Calculated properties

TaNb6Pd (I4/mmm) was studied in r2SCAN, where its a-axis lattice constant equals 4.638 Å and its unit-cell parameter c equals 13.09 Å.
Mg2CuInS4 (I-42m) was studied in r2SCAN, where its a-axis lattice constant equals 5.610 Å and its unit-cell parameter c equals 11.15 Å.